First-principles data

We ran r²SCAN+rVV10//rev-vdW-DF2 on CH3NC adsorbed on the Ru (0001) facet (remark: the same calculation in rev-vdW-DF2 missed its lab check) and found that its ΔE_form with CH4, NH3 and H2 gases as the energy reference is 2.14 eV.

When SiF3N(CH3)2* → N(CH3)2* + SiF3* on Si-terminated IrSi(011) (b < a < c) is calculated with harmonic transition-state theory on RPBE//rev-vdW-DF2 (remark: the reactant is unbound in this method, so this means little), the log10(k_1/s⁻¹), forward step, T = 200 °C is 7.8, the log10(k_1/s⁻¹), forward step, T = 300 °C is 8.5 and the log10(k_1/s⁻¹), forward step, T = 400 °C is 9.0.

We ran TASK on r²SCAN geometries on In2O3 (space group Ia-3) with 6.25% of the In atoms replaced by Zr (1.9×10²¹ cm⁻³) (ordered neutral dopants, site CN = 6 (O neighbors), undoped-host lattice (r2SCAN), site sym. 2, w/o SOC) (remark: not checked against measurements; another form is close in energy, and other methods may prefer it) and found that its change in VBM energy due to doping, with the host atom cores as reference is -0.114 eV, its spectral weight P_Km(k) of the valence band edge state is 91 %, its Zr contribution to the valence band maximum is 0.2 %, its CBM shift upon doping, with host-core alignment is 0.050 eV, its remaining spectral weight at the bottom of the conduction band is 95 % and its percentage contribution of zirconium to the conduction band minimum (CBM) is 1.0 %.

We ran r²SCAN+rVV10 on the reaction O-H* + MoCl5 → O-MoCl4* + HCl at a full inhibitor layer of trimethoxy(propyl)silane (bound by Si(nPr)(OMe)3 + H* → SiC5H13O2* + CH4O; 2.3 per nm²) on monoclinic ZrO2(-111), hydroxylated (4.5 bridging OH per nm²) (cell footprint 1.33 nm²) (remark: not checked against measurements; a higher saddle may lie on the way; from a constrained structure, not a true saddle) and found that its apparent activation energy relative to the separated reactants is 2.32 eV, its transition-state energy relative to the adsorbed state is 2.80 eV and its transition-state energy difference between the inhibited and uninhibited surfaces (inhibited − uninhibited, each at its best site) is 4.41 eV.

When a single Cl-for-O substitution in an amorphous oxide with cation composition In:Ga:Zn = 4:1:1 (oxygen position formerly bound to zinc (1.96 Å) and indium (2.09, 2.14, 2.20 Å), electron chemical potential at the CBM, atomic references ½Cl2 and ½O2) is calculated with DD-PBE0 (remark: a learned potential made the glass; not checked against measurements; one site in one model; the ion has left its site, so it's more like an interstitial near a neutral vacancy; includes a lasting rearrangement of the glass), the defect formation energy E^f[X^q] for q = -1 is 3.33 eV.

We ran B2GP-PLYP-D3(BJ)//ωB97X-D3(BJ) on the gas-phase dissociative ionization e⁻ + InH(NMe2) → In(NMe2) + H⁺ + 2 e⁻ (remark: not checked against measurements) and found that its thermochemical threshold at 0 K is 14.50 eV.

When the reaction F* + H* → HF(g) (recombinative desorption) at the two atoms of one dimer (Si-F and Si-H) on otherwise H-covered Si(001)-2×1 (2.36 nm² cell) is calculated with rev-vdW-DF2//r²SCAN+rVV10 (remark: not checked against measurements), the energy of the separated products relative to the initial state is 2.95 eV, the reaction energy (to the adsorbed products, before desorption) is 2.67 eV and the gaseous product desorption energy is 0.28 eV.

When the monocation [Ni(NCS)(H2O)5]⁺ in water solution (octahedral, triplet, ligand bound by 1 N; ligand, in any protonation state: thiocyanate) is calculated with ωB97M-V/SMD//B3LYP-D4 with no outer waters, the Wiberg bond index (WBI) for Ni–N(ligand) is 0.26 and the Ni–O(H2O) WBI is 0.15.

When the reaction C6H4N3* + H2 → benzotriazole + H* at a full inhibitor layer of benzotriazole (bound by benzotriazole → C6H4N3* + ½ H2; 4.7 per nm²) on bare (111) face of copper (1.48 nm² surface unit cell, gas-phase pressure of 10 Pa) is calculated with transition-state theory on rev-vdW-DF2//r²SCAN+rVV10 (remark: r2SCAN+rVV10 missed its lab check on layers' densities and losses; other bonds change too), the log10 of the net turnover frequency in s⁻¹ at 150 °C, neglecting competing reactions is -4.2, the log10 of the net turnover frequency in s⁻¹ at 250 °C, neglecting competing reactions is -2.9, the log10 of the net turnover frequency in s⁻¹ at 350 °C, neglecting competing reactions is -2.1 and the log10 of the net turnover frequency in s⁻¹ at 450 °C, neglecting competing reactions is -1.4.

We ran PBE0-D3(BJ)/SMD//B3LYP-D4 on the aqueous cleavage of the Si-N bond of Si(NH2)3-NHSiF3 (a cluster model of silicon nitride) by water (helped by H3PO4) (3 further explicit waters, etchant at 1 mol/L, associative path) (remark: this method missed its lab check; in ωB97M-V/SMD it lies below a neighboring minimum, so is no barrier from that side) and found that its free energy of the hydrogen-transfer transition state TS2 with respect to the isolated reactants at 25 °C is -18.2 kJ/mol, its free energy at 25 °C of the third activated complex (2 hydrogen transfers) with the separated reactants taken as zero is -19.2 kJ/mol, its ΔG(TS4) vs. separated reactants (H transfer, 25 °C) is -10.3 kJ/mol and its Gibbs free energy of TS5 (H transfer) relative to the separated reactants at 25 °C is -10.7 kJ/mol.

When RuCpEt(CO)2 adsorbed on bare β-Mo2N(001) (intact molecule, surface coverage 0.69 nm^-2) is calculated with r²SCAN+rVV10 (remark: partly dissociated, with a bond stretched by over 18%; the surface is metastable, as it has a lower form), the minimum Ru-Mo distance between adsorbate Ru and surface Mo is 2.53 Å, the minimum C-Mo distance between adsorbate C and surface Mo is 2.05 Å, the minimum Ru-N distance between adsorbate Ru and surface N is 2.23 Å, the minimum O-Mo distance between adsorbate O and surface Mo is 2.20 Å, the largest Δd(Ru-C) on adsorption is 1.907 Å and the largest Δd(C-O) on adsorption is 0.091 Å.

When the reaction La* + 3 HCl(g) + PEt3(g) → La vacancy holding 3 H + LaCl3(PEt3)(g) at a top La atom (originally bonded to 6 O) on adsorbate-free hexagonal La2O3(0001) surface (simulation cell with a 1.20 nm² cross-section parallel to the surface) is calculated with RPBE//r²SCAN+rVV10 (remark: not checked against measurements), the overall reaction energy, normalised to the number of atoms removed is -2.54 eV.